CsRbPbCd₂Se₄ (Cm)
functional: DFT (PBEsol)
electron effective mass m*: 0.45 mₑ

Cu2CoIrS4 (Pm)
functional: LDA+U
electron effective mass m*: 0.44 mₑ